Relaxed structures from a DFT study of these cases:
- an O vacancy with added F near the interface of Al2O3 on Al0.25Ga0.75N(0001)
- an O vacancy near the interface of Al2O3 on Al0.25Ga0.75N(0001)

They can include metastable forms and reference structures, such as a clean host or a free molecule. Learned potentials proposed many of the starting structures, and made any amorphous part.

A periodic cell (Al71FGa56H4N75O78, charge +1), relaxed in r2SCAN:
285
Lattice="11.4785 0 0 -0.4415 11.47 0 -0.3357 -0.4538 23.5157" pbc="T T T"
N 3.486 0.883 0.016
N 5.576 3.154 0.023
N 2.531 4 0.129
N 10.98 4.797 0.127
N 6.925 8.57 0.147
N 0.799 10.091 0.064
N 0.361 1.677 0.195
N 8.747 2.371 0.164
N 4.693 6.294 0.208
N 6.539 0.151 0.314
N 1.737 7.086 0.281
N 10.04 7.836 0.31
N 3.942 9.335 0.26
N 9.11 10.908 0.323
Al 5.166 1.441 0.736
Ga 2.183 2.178 0.735
Ga 7.353 3.687 0.685
Ga 6.539 6.725 0.732
Ga 10.502 3.006 0.769
Ga 4.321 4.458 0.769
Ga 1.238 5.26 0.831
Ga 9.572 5.978 0.772
Ga 2.56 10.627 0.776
Ga 10.955 11.337 0.812
Al 8.288 0.7 0.896
Al 3.482 7.581 0.862
Ga 0.364 8.353 0.869
Ga 8.667 9.082 0.896
Al 5.662 9.821 0.865
N 5.171 1.382 2.67
N 2.153 2.164 2.703
N 10.518 2.965 2.709
N 7.399 3.718 2.667
N 4.318 4.48 2.72
N 9.604 6.004 2.729
N 6.53 6.782 2.692
N 3.396 7.557 2.74
N 5.664 9.878 2.741
N 2.549 10.664 2.728
N 10.944 11.366 2.749
N 8.238 0.673 2.763
N 1.243 5.302 2.771
N 0.39 8.3 2.796
N 8.721 9.08 2.803
Al 6.501 0.172 3.346
Al 3.441 0.927 3.345
Ga 5.639 3.184 3.321
Ga 4.758 6.276 3.343
Ga 0.366 1.692 3.364
Ga 8.736 2.467 3.356
Ga 2.55 3.97 3.353
Ga 10.947 4.746 3.38
Ga 7.832 5.494 3.35
Al 1.683 7.042 3.389
Ga 10.063 7.793 3.378
Ga 6.952 8.56 3.399
Ga 3.868 9.36 3.357
Ga 0.804 10.112 3.406
Ga 9.162 10.88 3.399
N 6.52 0.17 5.24
N 3.405 0.891 5.256
N 0.313 1.716 5.315
N 8.783 2.47 5.308
N 5.647 3.207 5.273
N 2.545 3.971 5.299
N 10.925 4.702 5.335
N 7.811 5.537 5.299
N 4.799 6.308 5.298
N 1.665 7.032 5.279
N 10.033 7.829 5.325
N 6.989 8.55 5.345
N 3.84 9.382 5.301
N 0.824 10.121 5.345
N 9.171 10.829 5.344
Ga 8.284 0.673 5.927
Ga 5.177 1.423 5.906
Al 10.504 2.953 5.949
Ga 7.416 3.727 5.918
Ga 4.323 4.501 5.89
Ga 9.604 6.019 5.922
Al 6.531 6.797 5.909
Ga 3.431 7.574 5.917
Ga 0.345 8.32 5.941
Al 8.733 9.076 5.93
Ga 5.634 9.859 5.918
Al 2.551 10.627 5.93
Ga 11.388 -0.088 5.966
Ga 2.099 2.186 5.951
Ga 1.222 5.25 5.953
N 4.273 4.491 7.829
N 6.536 6.801 7.793
N 8.754 9.091 7.824
N 2.569 10.602 7.828
N -0.057 -0.055 7.921
N 8.287 0.701 7.883
N 5.162 1.441 7.853
N 2.06 2.224 7.925
N 10.498 2.9 7.858
N 7.441 3.695 7.868
N 1.252 5.221 7.926
N 9.618 6.007 7.861
N 3.434 7.618 7.867
N 0.347 8.311 7.887
N 5.587 9.869 7.863
Ga 5.631 3.232 8.441
Ga 4.76 6.295 8.414
Ga 6.964 8.611 8.442
Ga 6.504 0.187 8.503
Ga 3.398 0.917 8.513
Al 0.331 1.685 8.543
Al 8.75 2.443 8.466
Al 2.575 3.966 8.48
Ga 10.908 4.715 8.506
Ga 7.841 5.518 8.469
Ga 1.68 7.048 8.508
Ga 10.057 7.788 8.508
Al 3.857 9.373 8.473
Ga 0.809 10.091 8.539
Ga 9.194 10.879 8.501
N 4.768 6.278 10.332
N 8.777 2.462 10.351
N 5.606 3.269 10.377
N 2.654 3.979 10.391
N 7.813 5.532 10.417
N 6.94 8.691 10.375
N 3.855 9.411 10.371
N 9.214 10.88 10.446
N 6.461 0.201 10.465
N 3.37 0.888 10.483
N 0.304 1.681 10.493
N 10.876 4.693 10.478
N 1.692 7.026 10.483
N 10.061 7.756 10.455
N 0.851 10.044 10.505
Ga 7.408 3.712 10.92
Ga 1.234 5.197 10.891
Ga 5.126 1.513 11.03
Al 10.458 2.928 11.045
Al 4.385 4.562 10.984
Ga 6.503 6.859 10.959
Ga 3.495 7.594 10.975
Ga 8.748 9.104 10.999
Al 5.598 9.902 10.986
Ga 8.28 0.679 11.067
Ga 2.086 2.227 11.061
Ga 0.339 8.256 11.142
Al 2.554 10.598 11.115
Ga -0.06 -0.183 11.181
Ga 9.54 6.005 11.172
H 8.311 0.683 12.602
O 4.745 4.77 12.743
O 1.153 4.99 12.724
O 6.597 7.329 12.729
O 5.346 9.892 12.728
O 7.344 3.372 12.759
O 3.868 7.47 12.782
O 9.065 8.961 12.825
O 4.739 2.033 12.852
O 10.41 2.979 12.875
O 2.597 10.793 12.915
O 1.871 2.422 12.987
O 9.004 6.102 13.008
O 0.227 7.884 13.05
O -0.244 10.736 12.99
Al 5.695 3.401 13.62
Al 8.156 7.642 13.553
Al 8.771 2.856 13.749
Al 0.521 3.553 13.665
Al 5.319 8.276 13.691
Al 3.977 6.022 13.806
Al 0.827 6.377 13.779
Al 4.179 10.72 13.819
Al 10.575 9.206 13.934
Al 3.322 2.178 13.982
Al 1.141 11.172 14.187
O 8.683 1.288 14.627
O -0.37 5.376 14.617
O 2.391 6.176 14.658
O 5.537 0.398 14.809
O 4.134 3.568 14.832
Al 9.327 5.702 14.793
O 6.958 8.55 14.757
O 5.09 6.763 14.928
O 4.243 9.298 14.863
O 3.082 0.717 15.009
O 9.574 7.596 14.996
O 0.425 0.811 15.058
O 6.67 2.924 15.097
O 9.029 3.948 15.07
O 0.751 9.666 15.124
O 9.476 10.19 15.118
Al 10.156 0.444 15.259
Al 7.034 1.094 15.424
O 0.852 3.361 15.403
O 7.519 5.848 15.537
Al 8 9.537 15.834
Al 6.498 7.229 16.009
Al 7.498 4.14 16.19
Al 4.501 0.762 16.34
Al -0.126 4.742 16.335
Al 2.34 6.353 16.424
O 7.264 11.007 16.4
Al 0.541 1.932 16.545
Al 4.023 9.03 16.549
Al 4.349 3.883 16.57
O 2.506 8.103 16.741
O 10.297 1.262 16.796
O 9.738 5.69 16.843
Al 0.987 9.122 16.768
O 0.739 6.121 16.925
Al 9.626 7.468 16.902
O 6.142 1.339 17.032
O 7.974 8.18 16.998
O 3.822 2.286 17.119
O 5.926 4.435 17.244
O 5.308 7.955 17.233
O 3.269 5.127 17.288
O 10.809 8.754 17.299
O 3.944 10.666 17.291
O -0.23 3.4 17.546
O 8.47 3.711 17.697
Al 7.155 0.284 17.912
O 1.513 1.34 17.99
Al 9.599 2.387 17.95
O 1.565 9.821 18.362
Al 9.083 5.241 18.587
O 8.459 1.11 18.666
Al 3.242 2.235 18.78
O 9.693 7.112 18.893
Al 5.048 7.583 18.946
Al 10.279 9.207 18.959
Al 1.514 -0.07 19.093
Al 5.857 4.543 19.053
O 5.895 10.708 19.087
O 2.102 3.601 19.19
Al 2.897 5.237 19.224
O 8.682 10.013 19.204
Al 4.069 10.581 19.193
O -0.634 10.92 19.165
Al 0.273 3.354 19.326
O 4.628 5.921 19.302
O 3.738 8.747 19.269
O 1.689 6.589 19.355
Al 9.842 0.381 19.532
O 3.391 0.539 19.47
O 10.552 2.047 19.476
O 4.798 3.153 19.544
O 10.667 4.849 19.488
Al 1.937 8.385 19.518
O 7.517 5.053 19.679
Al -0.173 6.577 19.656
Al 7.104 9.59 19.689
O 6.486 7.99 19.836
O 0.107 8.431 19.948
O 1.566 -0.306 21.019
O 0.559 3.502 21.211
O 2.977 5.067 21.171
O 3.985 10.563 21.198
O 9.278 0.504 21.27
O 6.905 2.574 21.286
O 2.031 8.627 21.339
O 3.393 2.217 21.444
Al 5.147 2.918 21.438
O 5.649 4.716 21.434
O 10.844 6.297 21.447
O 9.111 3.681 21.47
Al 7.451 4.447 21.461
F 8.116 7.112 21.549
O 7.201 9.713 21.471
Al 3.166 0.393 21.553
O 4.77 7.594 21.594
O 10.041 9.246 21.617
Al 0.48 9.564 21.631
Al 10.659 4.481 21.735
Al 6.538 8.065 21.749
Al 8.488 2.023 21.809
Al 2.225 3.566 21.767
Al 4.384 5.857 21.86
Al 3.639 8.964 21.916
Al 9.767 7.528 22.027
Al 8.727 10.389 22.026
H 0.034 1.206 22.689
H 6.225 -0.353 22.806
H 1.369 6.649 22.776
N 7.52 5.004 23.461

A periodic cell (Al71FGa56H4N75O78, net moment 1 μB), relaxed in r2SCAN:
285
Lattice="11.4785 0 0 -0.4415 11.47 0 -0.3357 -0.4538 23.5157" pbc="T T T"
N 3.49 0.883 0.01
N 5.577 3.154 0.011
N 2.532 4.001 0.127
N 10.982 4.8 0.129
N 6.924 8.573 0.144
N 0.802 10.093 0.06
N 0.363 1.68 0.193
N 8.747 2.37 0.16
N 4.693 6.296 0.203
N 6.54 0.152 0.313
N 1.741 7.088 0.28
N 10.041 7.838 0.309
N 3.945 9.336 0.259
N 9.111 10.91 0.322
Al 5.168 1.443 0.733
Ga 2.185 2.178 0.735
Ga 7.354 3.69 0.685
Ga 6.541 6.726 0.73
Ga 10.503 3.007 0.77
Ga 4.323 4.458 0.769
Ga 1.241 5.263 0.834
Ga 9.571 5.98 0.774
Ga 2.56 10.629 0.778
Ga 10.958 11.34 0.813
Al 8.288 0.701 0.896
Al 3.483 7.582 0.863
Ga 0.367 8.355 0.869
Ga 8.667 9.083 0.897
Al 5.664 9.823 0.866
N 5.172 1.383 2.668
N 2.155 2.165 2.704
N 10.52 2.966 2.71
N 7.399 3.72 2.667
N 4.319 4.482 2.719
N 9.604 6.007 2.731
N 6.53 6.784 2.691
N 3.397 7.559 2.74
N 5.664 9.881 2.742
N 2.55 10.667 2.729
N 8.238 0.675 2.763
N 1.244 5.305 2.773
N 0.392 8.302 2.797
N 8.723 9.083 2.805
N 10.945 11.368 2.751
Al 6.502 0.174 3.346
Al 3.443 0.929 3.346
Ga 5.64 3.186 3.322
Ga 4.759 6.277 3.345
Ga 0.368 1.693 3.366
Ga 8.738 2.469 3.357
Ga 2.551 3.971 3.355
Ga 10.947 4.747 3.382
Ga 7.832 5.496 3.352
Al 1.685 7.044 3.39
Ga 10.064 7.795 3.381
Ga 6.953 8.561 3.4
Ga 3.869 9.361 3.359
Ga 0.805 10.114 3.407
Ga 9.163 10.883 3.401
N 6.522 0.17 5.242
N 3.407 0.891 5.258
N 0.314 1.717 5.32
N 8.785 2.47 5.312
N 5.649 3.207 5.277
N 2.547 3.972 5.303
N 10.927 4.702 5.34
N 7.811 5.539 5.303
N 4.801 6.31 5.303
N 1.667 7.033 5.282
N 10.034 7.831 5.33
N 6.991 8.551 5.35
N 3.841 9.384 5.305
N 0.827 10.123 5.349
N 9.172 10.83 5.348
Ga 8.286 0.675 5.929
Ga 5.178 1.424 5.907
Ga 7.418 3.728 5.919
Ga 4.325 4.502 5.893
Ga 9.605 6.02 5.924
Al 6.532 6.799 5.911
Ga 3.433 7.575 5.92
Ga 0.346 8.322 5.943
Al 8.735 9.077 5.933
Ga 5.636 9.86 5.919
Al 2.553 10.628 5.931
Ga 11.389 -0.087 5.968
Ga 2.101 2.188 5.952
Al 10.505 2.954 5.951
Ga 1.224 5.25 5.955
N 4.274 4.492 7.835
N 6.536 6.803 7.798
N 8.755 9.094 7.828
N 2.57 10.603 7.831
N -0.056 -0.053 7.926
N 8.287 0.703 7.889
N 5.164 1.442 7.858
N 2.061 2.225 7.931
N 10.499 2.9 7.862
N 7.443 3.696 7.874
N 1.254 5.222 7.932
N 9.619 6.009 7.866
N 3.435 7.621 7.873
N 0.349 8.313 7.892
N 5.588 9.871 7.868
Ga 5.632 3.233 8.443
Ga 4.761 6.297 8.416
Ga 6.965 8.613 8.443
Ga 6.505 0.189 8.506
Ga 3.399 0.918 8.515
Al 0.332 1.687 8.544
Al 8.751 2.444 8.467
Al 2.576 3.967 8.482
Ga 10.91 4.716 8.508
Ga 7.843 5.52 8.471
Ga 1.681 7.049 8.511
Ga 10.059 7.789 8.51
Al 3.858 9.375 8.476
Ga 0.811 10.092 8.54
Ga 9.196 10.881 8.502
N 4.77 6.279 10.337
N 8.778 2.463 10.354
N 5.608 3.27 10.383
N 2.657 3.98 10.396
N 7.815 5.534 10.422
N 6.941 8.692 10.38
N 3.857 9.413 10.376
N 6.464 0.202 10.472
N 3.372 0.888 10.489
N 0.304 1.683 10.497
N 10.877 4.693 10.483
N 1.694 7.027 10.491
N 10.062 7.757 10.46
N 0.854 10.045 10.51
N 9.216 10.881 10.451
Ga 7.409 3.713 10.921
Ga 1.235 5.197 10.892
Ga 5.127 1.513 11.033
Al 10.459 2.929 11.046
Al 4.386 4.563 10.985
Ga 6.505 6.86 10.959
Ga 3.495 7.595 10.977
Ga 8.749 9.105 11
Al 5.599 9.903 10.989
Ga 8.283 0.68 11.068
Ga 2.087 2.227 11.06
Ga 0.341 8.257 11.145
Al 2.555 10.599 11.118
Ga -0.058 -0.182 11.182
Ga 9.542 6.006 11.175
H 8.313 0.692 12.603
O 4.746 4.772 12.746
O 1.151 4.986 12.729
O 6.596 7.329 12.732
O 5.348 9.892 12.732
O 7.344 3.375 12.763
O 3.869 7.473 12.786
O 9.063 8.963 12.829
O 4.741 2.034 12.858
O 10.411 2.975 12.878
O 2.598 10.793 12.92
O 1.873 2.419 12.99
O 9.001 6.104 13.015
O -0.244 10.735 12.994
O 0.226 7.885 13.059
Al 5.695 3.403 13.622
Al 8.155 7.643 13.554
Al 8.772 2.857 13.749
Al 0.525 3.546 13.662
Al 5.319 8.276 13.693
Al 3.977 6.023 13.807
Al 0.824 6.376 13.78
Al 4.181 10.719 13.821
Al 10.575 9.206 13.935
Al 3.324 2.18 13.985
Al 1.142 11.175 14.187
O 8.681 1.29 14.63
O -0.374 5.381 14.621
O 2.39 6.176 14.658
O 5.536 0.399 14.812
O 4.133 3.571 14.835
Al 9.324 5.704 14.798
O 6.957 8.551 14.76
O 5.09 6.763 14.931
O 4.244 9.298 14.866
O 3.081 0.721 15.014
O 9.57 7.599 15.001
O 0.424 0.817 15.054
O 6.666 2.924 15.101
O 9.026 3.948 15.071
O 0.753 9.672 15.128
O 9.476 10.192 15.12
Al 10.156 0.446 15.257
Al 7.033 1.095 15.427
O 0.852 3.363 15.402
O 7.515 5.846 15.542
Al 8.001 9.536 15.835
Al 6.497 7.23 16.012
Al 7.495 4.139 16.194
Al 4.499 0.763 16.343
Al -0.127 4.744 16.334
Al 2.34 6.354 16.423
O 7.263 11.006 16.399
Al 0.542 1.933 16.544
Al 4.351 3.884 16.574
Al 4.023 9.03 16.553
O 2.505 8.104 16.738
O 10.298 1.262 16.793
O 9.736 5.692 16.841
Al 0.987 9.125 16.769
O 0.738 6.122 16.923
Al 9.625 7.47 16.906
O 6.143 1.338 17.035
O 7.972 8.18 16.999
O 3.823 2.287 17.122
O 5.927 4.433 17.25
O 5.308 7.955 17.233
O 3.27 5.129 17.285
O 10.808 8.757 17.297
O 3.945 10.667 17.291
O -0.23 3.399 17.541
O 8.472 3.71 17.696
Al 7.158 0.283 17.913
Al 9.601 2.387 17.949
O 1.513 1.336 17.983
O 1.566 9.822 18.36
Al 9.082 5.242 18.586
O 8.463 1.111 18.661
Al 3.249 2.239 18.787
O 9.694 7.119 18.888
Al 5.049 7.584 18.948
Al 10.278 9.206 18.961
Al 1.516 -0.068 19.091
Al 5.857 4.545 19.062
O 5.897 10.707 19.085
O 2.101 3.603 19.178
Al 2.898 5.237 19.224
O 8.68 10.015 19.191
Al 4.071 10.581 19.196
O -0.633 10.92 19.161
Al 0.273 3.36 19.325
O 4.628 5.922 19.295
O 3.738 8.748 19.259
O 1.691 6.59 19.35
Al 9.844 0.381 19.53
O 3.393 0.539 19.463
O 10.557 2.048 19.471
O 4.798 3.151 19.541
O 10.669 4.855 19.471
Al 1.938 8.387 19.518
O 7.521 5.058 19.674
Al -0.172 6.578 19.654
Al 7.107 9.59 19.69
O 6.489 7.991 19.831
O 0.11 8.43 19.942
O 1.569 -0.306 21.012
O 0.56 3.513 21.203
O 2.98 5.066 21.164
O 3.985 10.561 21.19
O 9.278 0.504 21.263
O 6.91 2.58 21.277
O 2.034 8.629 21.335
O 3.387 2.219 21.433
Al 5.15 2.915 21.442
O 5.65 4.717 21.418
O 10.843 6.296 21.44
O 9.117 3.681 21.462
Al 7.456 4.452 21.461
F 8.121 7.118 21.541
O 7.205 9.713 21.468
Al 3.168 0.395 21.555
O 4.77 7.594 21.583
O 10.043 9.249 21.607
Al 0.482 9.567 21.633
Al 10.661 4.483 21.748
Al 8.49 2.025 21.808
Al 2.224 3.569 21.769
Al 6.539 8.064 21.75
Al 4.386 5.857 21.859
Al 3.64 8.964 21.918
Al 9.77 7.53 22.028
Al 8.73 10.392 22.028
H 0.036 1.208 22.686
H 6.226 -0.35 22.804
H 1.373 6.649 22.775
N 7.522 5.005 23.449

A periodic cell (Al71FGa56H4N75O78, charge +1), relaxed in r2SCAN:
285
Lattice="11.4785 0 0 -0.4415 11.47 0 -0.3357 -0.4538 23.5157" pbc="T T T"
N 3.542 0.887 0.027
N 5.59 3.16 0.048
N 2.537 4.001 0.131
N 10.976 4.836 0.109
N 7.835 5.429 0.05
N 6.899 8.563 0.101
N 0.38 1.702 0.2
N 8.763 2.385 0.165
N 4.685 6.302 0.218
N 10.023 7.884 0.207
N 3.959 9.329 0.222
N 0.885 10.151 0.202
N 6.569 0.149 0.296
N 1.728 7.105 0.259
N 9.154 10.923 0.286
Ga 2.209 2.18 0.734
Ga 7.365 3.684 0.717
Ga 9.567 6.029 0.741
Ga 6.534 6.728 0.748
Al 5.204 1.454 0.755
Ga 10.508 3.042 0.753
Ga 4.327 4.459 0.775
Ga 1.235 5.274 0.81
Ga 0.337 8.367 0.832
Ga 8.653 9.097 0.836
Al 5.678 9.809 0.834
Ga 2.641 10.646 0.837
Ga 10.973 11.372 0.848
Al 8.327 0.701 0.862
Al 3.474 7.59 0.853
N 8.249 0.675 2.742
N 5.185 1.389 2.683
N 2.164 2.168 2.706
N 10.524 2.982 2.702
N 7.403 3.715 2.7
N 4.321 4.488 2.728
N 9.608 6.031 2.715
N 6.523 6.794 2.707
N 3.392 7.57 2.734
N 5.669 9.884 2.721
N 1.245 5.313 2.758
N 0.382 8.31 2.774
N 8.719 9.092 2.768
N 2.581 10.675 2.77
N 10.949 11.385 2.774
Al 6.515 0.174 3.334
Ga 5.644 3.194 3.332
Ga 2.548 3.982 3.344
Ga 7.838 5.505 3.336
Ga 4.752 6.287 3.342
Al 3.456 0.941 3.361
Ga 0.371 1.712 3.365
Ga 8.745 2.467 3.351
Ga 10.943 4.768 3.363
Al 1.674 7.055 3.373
Ga 10.057 7.813 3.363
Ga 6.959 8.572 3.386
Ga 3.888 9.36 3.367
Ga 0.812 10.116 3.392
Ga 9.161 10.881 3.387
N 6.521 0.172 5.235
N 3.405 0.903 5.268
N 0.31 1.729 5.319
N 8.781 2.473 5.31
N 5.641 3.214 5.286
N 2.537 3.981 5.296
N 10.916 4.714 5.327
N 7.807 5.546 5.295
N 4.79 6.316 5.302
N 1.656 7.042 5.27
N 10.024 7.842 5.318
N 6.987 8.559 5.34
N 3.843 9.384 5.31
N 0.822 10.127 5.34
N 9.166 10.834 5.34
Ga 8.282 0.678 5.922
Ga 5.18 1.426 5.904
Ga 2.095 2.197 5.947
Al 10.498 2.966 5.942
Ga 7.415 3.737 5.91
Ga 4.314 4.509 5.887
Ga 1.21 5.259 5.941
Ga 9.596 6.032 5.913
Al 6.526 6.805 5.9
Ga 3.421 7.578 5.913
Ga 0.334 8.329 5.93
Al 8.726 9.084 5.927
Ga 5.636 9.863 5.916
Al 2.548 10.632 5.921
Ga 11.383 -0.081 5.951
N 4.257 4.496 7.831
N 6.523 6.808 7.792
N 8.737 9.097 7.826
N 2.558 10.605 7.822
N -0.071 -0.049 7.914
N 8.275 0.706 7.882
N 5.157 1.441 7.854
N 2.05 2.23 7.924
N 10.485 2.912 7.856
N 7.431 3.705 7.868
N 1.233 5.226 7.92
N 9.602 6.018 7.86
N 3.416 7.62 7.868
N 0.329 8.315 7.883
N 5.577 9.871 7.865
Ga 5.619 3.235 8.428
Ga 4.748 6.301 8.405
Ga 6.95 8.614 8.445
Ga 6.495 0.186 8.502
Ga 3.389 0.92 8.498
Al 0.318 1.694 8.526
Al 8.736 2.449 8.457
Al 2.556 3.975 8.471
Ga 10.888 4.727 8.502
Ga 7.828 5.528 8.47
Ga 1.658 7.05 8.498
Ga 10.039 7.795 8.508
Al 3.844 9.375 8.465
Ga 0.796 10.096 8.521
Ga 9.181 10.884 8.494
N 8.757 2.464 10.346
N 4.747 6.282 10.326
N 5.586 3.267 10.368
N 2.625 3.986 10.388
N 7.79 5.542 10.429
N 6.917 8.69 10.386
N 3.835 9.407 10.365
N 9.195 10.883 10.445
N 6.446 0.193 10.47
N 3.357 0.886 10.472
N 0.287 1.692 10.479
N 10.844 4.706 10.482
N 1.657 7.024 10.48
N 10.032 7.764 10.463
N 0.833 10.048 10.49
Ga 7.385 3.715 10.906
Ga 1.201 5.197 10.896
Ga 5.114 1.507 11.017
Ga 2.075 2.224 11.032
Al 10.437 2.935 11.029
Al 4.362 4.561 10.96
Ga 6.475 6.863 10.968
Ga 3.46 7.59 10.953
Ga 8.721 9.111 11.006
Al 5.571 9.898 10.994
Ga -0.074 -0.168 11.146
Ga 8.262 0.682 11.065
Ga 0.313 8.264 11.126
Al 2.536 10.597 11.1
Ga 9.508 6.02 11.198
H 8.288 0.691 12.602
O 7.321 3.381 12.747
O 4.695 4.75 12.721
O 1.097 4.981 12.741
O 5.289 9.865 12.738
O 4.742 2.004 12.847
O 6.53 7.337 12.751
O 3.774 7.433 12.77
O 9.009 8.973 12.848
O 10.4 2.974 12.863
O 2.572 10.783 12.898
O 1.877 2.395 12.97
O 0.164 7.903 13.049
O -0.253 10.77 12.96
O 8.963 6.148 13.051
Al 5.674 3.391 13.6
Al 0.531 3.489 13.631
Al 8.088 7.657 13.58
Al 8.756 2.873 13.728
Al 5.208 8.248 13.673
Al 3.848 5.959 13.774
Al 0.757 6.388 13.78
Al 4.137 10.716 13.843
Al 10.57 9.281 13.878
Al 3.329 2.147 13.964
Al 1.142 11.182 14.165
O 8.696 1.319 14.628
O 11.039 5.5 14.679
O 2.299 6.167 14.682
O 5.553 0.357 14.817
O 4.084 3.571 14.798
Al 9.26 5.745 14.863
O 4.952 6.704 14.892
O 6.875 8.483 14.852
O 4.18 9.267 14.872
O 3.111 0.675 14.981
O 0.445 0.844 15.03
O 8.957 3.985 15.031
O 6.624 2.889 15.082
O 9.344 7.656 15.126
O 0.737 9.68 15.097
O 9.491 10.223 15.064
Al 10.169 0.472 15.246
Al 7.048 1.07 15.418
O 0.793 3.394 15.377
O 7.432 5.844 15.633
Al 8.043 9.499 15.772
Al 6.278 7.113 15.95
Al 7.454 4.094 16.185
Al -0.176 4.755 16.342
Al 4.531 0.73 16.35
O 7.323 10.993 16.351
Al 0.559 1.946 16.549
Al 4.304 3.867 16.538
Al 2.266 6.325 16.459
Al 3.984 8.999 16.57
O 2.46 8.081 16.748
Al 0.958 9.127 16.742
O 10.338 1.238 16.799
O 9.68 5.671 16.813
O 6.168 1.286 17.047
O 0.678 6.105 17.028
Al 9.572 7.458 17.024
O 3.843 2.259 17.089
O 5.881 4.389 17.204
O 7.965 8.429 17.242
O 3.226 5.092 17.269
O 5.275 7.892 17.26
O 10.758 8.788 17.255
O 3.964 10.633 17.292
O -0.218 3.385 17.546
O 8.468 3.642 17.636
Al 7.203 0.225 17.895
Al 9.613 2.354 17.947
O 1.577 1.348 17.967
O 1.528 9.833 18.332
O 8.485 1.071 18.643
Al 9.028 5.167 18.572
Al 3.285 2.221 18.768
O 9.546 6.983 18.847
Al 7.38 9.116 18.823
Al 10.464 9.392 18.918
O 6.064 10.432 18.92
Al 5.843 4.48 19.007
Al 5.002 7.533 19.02
Al 1.62 -0.037 19.095
O 2.109 3.558 19.215
Al 4.205 10.53 19.189
O -0.549 11.059 19.203
Al 0.268 3.353 19.347
Al 2.897 5.194 19.253
O 4.624 5.858 19.275
O 3.715 8.732 19.264
O 8.811 9.993 19.263
O 3.497 0.512 19.44
O 1.723 6.537 19.393
O 10.526 2.066 19.503
O 4.79 3.128 19.53
O 10.636 4.811 19.473
Al 1.891 8.349 19.498
Al 9.836 0.387 19.57
O 7.475 4.941 19.587
Al -0.237 6.542 19.583
O 0.09 8.298 19.713
O 6.53 7.944 19.781
O 1.685 -0.219 21.046
O 0.544 3.561 21.22
O 2.997 5.04 21.186
O 4.103 10.549 21.18
O 9.201 0.461 21.272
O 6.879 2.51 21.27
O 2.025 8.689 21.311
O 10.684 6.374 21.367
O 3.428 2.223 21.455
Al 5.177 2.925 21.454
O 9.07 3.719 21.481
Al 7.468 4.595 21.476
O 5.658 4.708 21.457
O 4.802 7.553 21.506
Al 3.288 0.415 21.563
F 7.827 6.464 21.55
O 8.145 8.821 21.575
O 10.437 9.41 21.614
Al 10.617 4.556 21.707
Al 6.659 7.881 21.658
Al 8.457 2.041 21.807
Al 2.221 3.555 21.768
Al 0.669 9.747 21.843
Al 4.388 5.835 21.881
Al 9.653 7.733 21.887
Al 3.684 8.94 21.871
Al 8.945 10.325 21.978
H 0.051 1.23 22.694
H 6.204 -0.309 22.786
H 1.359 6.66 22.753
